Computed values

According to HSE06, a Sb_{Pt} center in Sr₃CuPtO₆ (C2/c, No. 15) (1/4 substitution) (remark: not the ground state) has a theoretical gap between filled and empty levels of 0.170 eV, a net spin moment of the cell of 3 μB and a largest spin moment on one atom of 0.710 μB.
At the HSE06 level, the (10-10) surface plane of Y₃Pd₂Zn (P-3m1, No. 164) (film thickness 8.5 Å) shows a density of states within about 0.2 eV of the Fermi level of 0.501 states/eV per atom.
At the r2SCAN level, a neutral V_{Sb} center (site 3 of 4) in Ga₅AlAs₂Sb₄ (Pm, No. 6) (24-atom supercell, referenced to the pure elements) shows a formation energy of 3.03 eV.
According to r2SCAN+D3(BJ), alpha-silver vanadium trioxide has a theoretical band gap of 2.00 eV.
At the PBEsol level, Nb substituting for V in HfTiV2Ge2 (I4mm) (1 in 10) shows a density of states within about 0.4 eV of the Fermi level of 0.598 states/eV per atom.
According to r2SCAN, the (010) surface plane of Bi₃AsTe₃ (P2₁/m, No. 11) (film thickness 4.3 Å) has an ionization energy of 4.83 eV.
According to HSE06, Ti₁₁PdIr₄ (C2, No. 5) (middle dopant pair) (remark: doubtful: it includes the strain energy of another functional's geometry) has an interaction energy of the pair (negative for attraction) of 0.097 eV.
At the SCAN+rVV10 level, the (100) surface of AgCuZn2 (I-4m2) (5.6 Å film) shows a density of states within about 0.2 eV of the Fermi level of 0.284 states/eV per atom.
According to PBEsol+D3, a neutral V_{Si} center in Li₄Sr₃Si₂N₆ (C2/m, No. 12) (45-atom supercell, referenced to the pure elements) (remark: doubtful: it includes the strain energy of another functional's geometry) has a formation energy of 9.72 eV.
According to r2SCAN+SOC, the (11-20) surface of Sr2IrZn (R3m) (19.5 Å film) has a density of states within about 0.2 eV of the Fermi level of 0.626 states/eV per atom.
At the r2SCAN level, the (010) surface plane of SrNiF₄ (Cmc2₁, No. 36) (film thickness 14.3 Å) (remark: not the ground state) shows an electron affinity of 3.54 eV.
According to WC, the (100) surface of LaYBC2 (I4mm) (9.4 Å film) (remark: doubtful: the cell's symmetry or starting geometry may have kept it from a lower structure) has a work function of 2.97 eV.